{"formula": "OH-terminated α-cristobalite SiO2(101) with 4.9 single Si-OH groups per nm²", "case": "band of the O-H stretch of weakly hydrogen-bonded OH bonded to Si (the higher in wavenumber of 2 such; 3 modes per cell) at the reacting site before the step O-H* + SiPh(OMe)3 → O-SiPh(OMe)2* + MeOH, slab model with a cell area of 1.6 nm²", "xc": "DFT-PBEsol", "remark": "not checked against measurements", "infrared intensity (per cell, field normal to the surface) [km/mol]": 4.5}